Simulation summary

When gaseous CuF(dmap) (name: (1-dimethylamino-2-propoxo)fluorocopper) is calculated with B2GP-PLYP-D3(BJ)//ωB97X-D3(BJ) (remark: not checked against measurements), the IE_v is 9.03 eV and the EA_ad is 2.39 eV.
When gaseous SeHBr (name: bromohydridoselenium) is calculated with r2SCAN-D4//ωB97X-D3(BJ) (remark: not checked against measurements), the IE_v is 9.16 eV, the adiabatic IP is 9.12 eV, the vertical first electron affinity is 0.78 eV, the EA_ad is 1.99 eV and the E(neutral) − E(anion) at the anion's equilibrium geometry is 3.03 eV.
We ran B2GP-PLYP-D3(BJ)//ωB97X-D3(BJ) on gaseous WBr (name: tungsten monobromide) (remark: not checked against measurements; includes a large, rough spin-orbit shift) and found that its IE_v is 7.87 eV, its adiabatic IP is 7.72 eV and its vertical first electron affinity is 1.54 eV.
When gaseous POCl2 (name: dichlorooxophosphorus) is calculated with r2SCAN-D4//ωB97X-D3(BJ) (remark: not checked against measurements), the IE_v is 10.09 eV, the adiabatic IP is 8.98 eV, the vertical first electron affinity is 2.39 eV, the EA_ad is 3.46 eV and the E(neutral) − E(anion) at the anion's equilibrium geometry is 4.10 eV.